Simulation summary

Within mBEEF, a slab cut parallel to the (100) plane of PdZrSb$_{2}$ (about 8 Å thick (on the ordered crystal's own axes), with As for the outermost Sb) is found to have a work function of 4.53 eV.
Within r2SCAN+D3(BJ), the (1 0 0) facet of Ru$_{3}$RhAl$_{4}$ [I4/mmm, #139] (10.5 Å film) is found to have a work function of 4.79 eV.
Within HSE03, the (11$\bar{2}$0) facet of Ru$_{2}$PtNiAl$_{4}$ [R$\bar{3}$m, #166] (8.4 Å film) is found to have a work function of 4.90 eV.
Within HSE, the (1 1 0) facet of W$_{2}$IrRh [P4/mmm, #123] (5.8 Å film) is found to have a work function of 4.60 eV.
Within r²SCAN, the (1 1 0) facet of FeRh$_{5}$Ga$_{4}$ [P4/mmm, #123] (4.2 Å film) is found to have a work function of 4.75 eV.
The (1 1 0) facet of Ta$_{5}$W$_{4}$ [I4/mmm, #139] (13.7 Å film) was studied in HSE, where its work function equals 4.98 eV.
The (1 1 0) facet of L10 CoNi (5.1 Å film) was studied in LDA, where its work function equals 5.17 eV.
Within mBEEF, the (100) surface of HfTi2N [Cmmm] (11.4 Å film) is found to have a work function of 4.28 eV.
Within HISS, the (10$\bar{1}$1) facet of Ir$_{3}$Sn$_{4}$ [R$\bar{3}$m, #166] (10.7 Å film) is found to have a work function of 4.45 eV.
The (100) surface of MgPt2Al [I4/mmm] (10.2 Å film) was studied in HSE03+SOC, where its work function equals 4.47 eV.
Within GGA-PBEsol, the (11$\bar{2}$0) facet of Pt$_{2}$NiCu$_{5}$ [R3m, #160] (6.6 Å film) is found to have a work function of 4.76 eV.
Neutral antisite sulfur on the selenium sublattice (site 2 of 5) in a sheet of Hf$_{2}$TaSSe$_{5}$ (27-atom cell) was studied in HSE, where its work function equals 4.92 eV.